First-principles data

## a-Si₃N₄ with 4.3 NH₂/nm² and 4.3 NH/nm², reaction Ru(chd)(CO)3 → Ru(chd)(CO)2* + CO (Ru(chd)(CO)3 = tricarbonyl(1,3-cyclohexadiene)ruthenium) at a full inhibitor layer of acetylacetone (enol) (bound by Hacac + NH2* → C5H7O2* + NH3; 3.4 per nm²), less one molecule per cell,, slab cell with a surface area of 1.16 nm²
optB88-vdW//r2SCAN+rVV10 results
remark: not checked against measurements; a lower path may exist; from a constrained structure, not a true saddle; its edge-sharing tetrahedra may be unusually reactive; one patch of a glass that a learned potential made; the slab has a lower form
ETS − E(separated reactants): 1.32 eV
energy barrier with respect to the adsorbed state: 2.30 eV
change in transition-state energy on inhibition, inhibited minus uninhibited, most favourable site on each surface: 0.68 eV

## S substituting for Al at the Σ5 (310)[001] symmetric tilt grain boundary in L12 Al3Sc, 0.95 solute atoms per nm²
DFT-r2SCAN results
minimum S–Al separation: 2.29 angstrom
minimum S–Sc separation: 2.58 angstrom
normal expansion relative to the clean grain boundary: 0.05 angstrom

## monoclinic zirconia (P2₁/c), fluorine-vacancy pair (F_O–V_O), -1 charge state, on two oxygen sites, the first with 4 zirconium neighbors at 2.15–2.27 Å, the second with 3 at 2.05–2.16 Å
DFT-r2SCAN results
remark: such values missed their lab check, which had only other elements
initial-state shift in Zr 3d core-electron binding energy (ΔCEBE) from its perfect-crystal value, for a single atom 4.8 Å from the defect center: -0.34 eV
initial-state shift in Zr 3d core-electron binding energy (ΔCEBE) from its perfect-crystal value, for a single atom 5.2 Å from the defect center: -0.30 eV

## gaseous TaCl5(C2H4), name: pentachloro(ethylene)tantalum
ωB97X-D3(BJ) results
center-to-ligand d_min(Ta–Cl): 2.246 angstrom
maximum centre-to-ligand Ta–Cl distance: 2.314 angstrom
Ta–C interatomic distance (central atom to ligand): 2.907 angstrom
smallest C2H4-Ta-Cl angle: 79 degrees
largest C2H4-Ta-Cl angle: 180 degrees
minimum Cl-Ta-Cl angle: 89 deg

## Σ97 (5 5 12)[1-10] symmetric tilt grain boundary in bcc W
PBEsol + Landauer transport results
remark: the same calculation in r2SCAN missed its lab check
RA product: 1.07 fΩ m²
R̄: 49.9 %
specific Landauer conductance (per unit area): 0.4654 ×10¹⁵ S/m²

## gaseous PbBr3⁺, singlet, rearranged, cation of: lead tribromide
ωB97X-D3(BJ) results
E_ZPE: 0.055 eV

## silicon, interstitial germanium atom (Geᵢ), charge +1, spin 1/2, about C3v symmetry, nucleus: Si with 4 Si at 2.35 to 2.36 Å, 5.76 Å from the atom with the most spin, mean of 3 alike
DFT-HSE06 results
remark: this charge is never the stable one; probably depends on the cell's size; the isotropic part lacks core polarization
Si-29 contact hyperfine constant: -25.7 MHz
anisotropic ²⁹Si hyperfine constant b (A∥ = a + 2b): -0.12 MHz

## amorphous hydrogenated silicon with 10 at.% hydrogen content (simulated as H₁₂Si₁₀₈), one Ne atom, lowest-energy site in one cell, centered 2.6 Å from the nearest atom of the pristine glass, shortest contact Ne–H 2.62 Å
r2SCAN on r2SCAN+rVV10 geometries results
remark: not checked against measurements; a learned potential made the glass
solution energy (relative to the free gas, negative if bound): -0.05 eV

## amorphous Al₂O₃ film surface with an areal OH density of 7.2/nm², reaction [C2H3O2]* + Mo(MeCp)(CO)2(NO) → [C2H3O2]Mo(MeCp)(CO)(NO)* + CO (Mo(MeCp)(CO)2(NO) = dicarbonyl(methylcyclopentadienyl)(nitrosyl)molybdenum) at a full inhibitor layer of acetic acid (bound by AcOH + OH* → C2H3O2* + H2O; 5.4 per nm²), 1.11 nm² slab cell, gas phase at 10 Pa
transition-state theory on rev-vdW-DF2//r2SCAN+rVV10 results
remark: not checked against measurements; from a constrained structure, not a true saddle; one patch of a glass that a learned potential made; the reference layer relaxed to a lower form; the slab has a lower form; with estimated vibrations
log₁₀ of the net reaction rate per surface site (s⁻¹) at 150 °C, side reactions ignored: -15.5
log₁₀ of the net reaction rate per surface site (s⁻¹) at 250 °C, side reactions ignored: -13.0
log₁₀ of the net reaction rate per surface site (s⁻¹) at 350 °C, side reactions ignored: -11.2

## Ni(CH2CHCH) adsorbed on Ni/Si-terminated NiSi(111)
optB88-vdW//rev-vdW-DF2 results
remark: the same calculation in rev-vdW-DF2 missed its lab check
formation energy (reference species: Ni(s), CH₄(g), H₂(g)): 1.72 eV

## amorphous mixed oxide of indium, gallium and zinc in the atomic proportions 1:2:1, Ga atom (bonded to 5 O; to 4 O without the defect; 2.21 Å from the defect) at interstitial H (charge -1; as H on metal; nearest metals Zn at 1.6 Å, In at 2.2 Å, Ga at 2.2 Å, Ga at 3.3 Å and Zn at 3.6 Å)
HSE06 on r2SCAN geometries results
remark: such values missed their lab check; a learned potential made the glass; usually not the lowest form at this charge; includes a lasting rearrangement of the glass
nuclear quadrupole coupling constant C_Q of ⁷¹Ga: -23.1 MHz

## one Mn atom on free-standing monolayer GaS with one S vacancy in the upper face
RPBE on r2SCAN+rVV10 geometries results
remark: not checked against measurements; a trap on the path costs more to leave; from below, a trap on the path costs more to leave; leaving the opening costs more
energy barrier for penetration through the sheet from above, measured from the landing site: 1.79 eV
permeation barrier through the sheet from the lower side, relative to the adsorption site where the atom lands: 0.64 eV

## InGaZnO₄ (amorphous, quench rate = 270 K/ps), Zn atom (bonded to 4 O; 3.94 Å from the defect) at interstitial H (charge +1; as a hydroxyl; nearest metals Ga at 2.3 Å, Ga at 2.7 Å, Zn at 2.7 Å, In at 2.8 Å and Zn at 3.0 Å)
DFT-r2SCAN results
remark: not checked against measurements; a learned potential made the glass; without the cell's charged background, about 0.2 eV higher per unit of positive charge; with the core hole its sign may differ
initial-state Zn 1s core-level binding energy shift relative to the Zn average in the defect-free film: 0.06 eV
initial-state Zn 1s core-level shift (CLS) from the same atom's binding energy in the pristine structure: 0.05 eV

## bare amorphous HfO2, reaction Hf* + SiF4(g) → [1 Si in Hf's place]* + HfF4(g) at a top Hf atom (originally bonded to 5 O), 1.19 nm² cell
rev-vdW-DF2//r2SCAN+rVV10 results
remark: not checked against measurements; one patch of a glass that a learned potential made
energy of reaction for the conversion: 1.04 eV

## a free-standing (111) film of 5 cation layers cut from polar orthorhombic (Pca21) Hf0.5Zr0.5O2, polar axis c, Hf and Zr in alternate planes, at +3% biaxial strain, bare
one-shot HSE06 on r2SCAN+rVV10 orbitals and geometries results
remark: not checked against measurements
E_bulk(parent crystal, same strain) − E_bulk(monoclinic P21/c, unstrained): 123.8 meV per cation

## C2 on (131)-oriented C54 TiSi₂ with a mixed Si/Ti terminating layer (crystal axes chosen so that a < b < c)
rev-vdW-DF2 results
closest C(ads)–Ti(surf) contact: 2.02 angstrom
closest C(ads)–Si(surf) contact: 1.98 angstrom
internal C-C bond length of the adsorbate: 1.38 angstrom

## dissociation of adsorbed N₂ to 2 adsorbed N atoms on the Si termination of PtSi(011) (cell with b < a < c)
RPBE//rev-vdW-DF2 results
remark: a structure isn't fully relaxed; the surface itself rearranges; a much lower path may exist
barrier height from the adsorbed reactant to the transition state: 3.63 eV
transition-state energy referenced to the vapour-phase reactant: 3.67 eV

## amorphous In-Ga-Zn oxide (In:Ga:Zn = 1:1:4), Zn atom (bonded to 3 O and 1 H; to 4 O without the defect; 1.56 Å from the defect) at an O vacancy holding one H (charge -1; as H on metal; the missing O was bonded to 1 In and 3 Zn; nearest metals Zn at 1.6 Å, Zn at 1.8 Å, In at 2.0 Å, Zn at 2.1 Å and Zn at 3.5 Å)
LAK on r2SCAN geometries results
remark: such values missed their lab check; a learned potential made the glass; it may ionize in a larger cell; metals trap two of the electrons, and in HSE06 such forms are almost never as stable as charge +1
zinc-67 quadrupolar coupling C_Q: 24.1 MHz

## oxygen interstitial (O_i) in amorphous Ga₂O₃, where at net charge 0 the defect is a peroxide dumbbell, its two O ends bound to Ga at 1.95/2.10 Å and 1.93/2.01 Å respectively
HISS results
remark: a learned potential made the glass; not checked against measurements, and a related check on crystals missed; one site in one model
transition level (0/2−) below Ec: 2.07 eV
transition level (0/2−) above Ev: 2.61 eV

## am-SiO₂ with a surface OH concentration of 4.1 per nm², C atom (in C4H12NSi; bonded to 3 H and N; one of 2 alike) of the adsorbed product of the step O-H* + SiMe2(NMe2)2 → O-SiMe2(NMe2)* + HNMe2, at a coverage of 0.69/nm²
r2SCAN ΔSCF on r2SCAN+rVV10 geometries results
remark: not checked against measurements; one small patch, and a learned potential made the glass; the surface is metastable, as it has a lower form; the product may have lower forms
carbon 1s core-level shift (CLS) vs. the C atom with 3 H and one N as nearest neighbours in the free SiMe2(NMe2)2 molecule: 0.25 eV
initial-state contribution to the C 1s core-level shift relative to C bonded to 3 H and N in gas-phase SiMe2(NMe2)2: 0.99 eV
relaxation part of the C 1s BE shift with respect to C bonded to 3 H and one N in gas-phase BDMADMS: -0.74 eV

## CF₄ adsorption on chlorinated rutile-phase TiO₂(110) (2.6 Cl_t and 2.6 Cl_br per nm²), molecularly adsorbed at 0.87 per nm²
HSE06-D3//r2SCAN+rVV10 results
remark: not checked against measurements; depends on the slab's thickness
energy of adsorption, negative when adsorption is favorable: -0.33 eV

## clean AlN(10-10) surface, F atom (in F4W; bonded to W; F-W 1.87 Å) of reacted WF6 (split into F4W (on Al and N) and 2 × F (on Al)), at a coverage of 1.08/nm²
r2SCAN ΔSCF on r2SCAN+rVV10 geometries results
remark: its lab check passed, but had no case like this; other products may be lower
F 1s XPS binding energy referred to the vacuum level of the surface before adsorption and calibrated to a single measured peak: 688.98 eV

## gallium nitride, aluminum-vacancy pair (Al_Ga–V_Ga), charge 0, spin 3/2, about Cs symmetry, nucleus: Ga with 4 N at 1.92 to 1.96 Å, 1.92 Å from the atom with the most spin, mean of 2 alike, the lower in isotropic coupling's size of 2 such
r2SCAN on HSE06 geometries results
⁶⁹Ga nuclear quadrupole coupling eQV_zz/h: 8.37 MHz
site spin magnetisation (Voronoi-cell integration): -0.005 electrons

## Al(EtCp)Cl2 adsorbed on Al/Ni-terminated NiAl(110)
rev-vdW-DF2 results
zero-point energy change on adsorption (ΔZPE): -0.03 eV
net adsorbate charge (Bader partitioning of the electron density): -0.27 e
work function shift on adsorption at 1 adsorbate per 1.64 nm²: -0.22 eV
largest harmonic frequency of the adsorbed species: 3132 cm-1

## bare Ru(0001), reaction Ru(PhEt)(Et-chd) → Ru(PhEt)* + Et-chd* (Ru(PhEt)(Et-chd) = (1-ethyl-1,4-cyclohexadiene)(ethylbenzene)ruthenium) at a full inhibitor layer of butylphosphonic acid (bound by BuPO3H2 → PC4H10O3* + ½ H2; 5.7 per nm²), 1.57 nm² cell, gas at 10 Pa
transition-state theory on optB88-vdW//r2SCAN+rVV10 results
remark: not checked against measurements; a surface atom is drawn up, over an unknown barrier; crowded by its periodic images; from a constrained structure, not a true saddle; its electronic state is in doubt; the reference layer relaxed to a lower form; with estimated vibrations
log10(k/s⁻¹) from the adsorbed state at 250 °C: -53.4

## polar orthorhombic (Pca21) ZrO2 with Sr on 3.12% of the cation sites and compensating vacancies on 1.56% of the O sites, (111) film at -2% biaxial strain, one quasi-random Zr31SrO63 cell, single domain, axis 1 the long one and 3 along the polarization as counted from fluorite
DFT-PBEsol results
remark: not checked against measurements
elastic modulus C44: 81 GPa
elastic modulus C55: 84 GPa
elastic modulus C66: 114 GPa

## titanium-doped tetragonal-phase ZrO₂ (P42/nmc), doping level 37.5% of cation sites, no applied stress, one SQS realization with cell contents Zr₂₀Ti₁₂O₆₄
DFT-PBEsol results
remark: not checked against measurements; the tetragonal cell is distorted, and is tetragonal only on average
shortest cell edge in the pseudocubic setting: 4.953 angstrom
bpc (apc ≤ bpc ≤ cpc): 4.999 angstrom
length of the longest pseudocubic cell edge: 5.242 angstrom

## amorphous mixed oxide of indium, gallium and zinc in the atomic proportions 2:2:1, Zn atom (neighbours O at 1.94, 1.97, 2.00 and 2.00 Å; nearest metal Ga at 3.05 Å; 2.59 Å from the defect) at interstitial H (charge +1; as a hydroxyl; nearest metals Zn at 2.4 Å, In at 2.4 Å, Zn at 2.6 Å, Ga at 2.7 Å and Zn at 2.9 Å)
HSE06 on r2SCAN geometries results
remark: such values missed their lab check; a learned potential made the glass
zinc-67 quadrupolar coupling C_Q: 25.4 MHz
electric-field-gradient (EFG) asymmetry η: 0.53

## Ti(NH)Cl(ads) → TiNCl(ads) + H(ads) on TiN(100) with mixed N/Ti termination
rev-vdW-DF2 results
remark: this method puts whole depositions too far uphill
ΔE of reaction with adsorbates at infinite separation: 1.01 eV

## layered hexagonal phase of Al₀.₆₇Sc₀.₃₃N with an yttrium cation fraction of 2.08%, constrained to stay flat, no applied stress, one SQS realization with cell contents Al₃₁Sc₁₆YN₄₈
DFT-PBEsol results
remark: not checked against measurements
energy referenced to the wurtzite polymorph: 43.6 meV per formula unit

## Si₀.₅Ge₀.₅(100)-2×1 with 1 ML of H (one on every dimer atom), surface Si atom (bonded to H and 2 Ge, and to O of the adsorbate; 0.6 Å above the adsorbate-free surface's top heavy atom) beside reacted O2 (inserted into a surface Si-Si bond), at a coverage of 0.82/nm²
HSE06 ΔSCF on r2SCAN+rVV10 geometries results
remark: one random arrangement of the alloy; other products may be lower
Si 2p3/2 XPS binding energy referred to the vacuum level of the surface before adsorption and calibrated to a single measured peak: 104.99 eV
Si 2p3/2 core-level shift with respect to the substrate line: 0.99 eV

## process IrH(PF₃)₄(gas) + 9/2 N₂O(gas) → Ir(solid) + 4 POF₃(gas) + 9/2 N₂(gas) + 1/2 H₂O(gas)
r2SCAN+rVV10//rev-vdW-DF2 results
remark: this method missed its lab check, putting depositions too far uphill
reaction energy (electronic): -12.57 eV
reaction free energy at 200 °C with each gas at 1 bar: -15.11 eV
reaction free energy at 300 °C with each gas at 1 bar: -15.60 eV
reaction free energy at 400 °C with each gas at 1 bar: -16.08 eV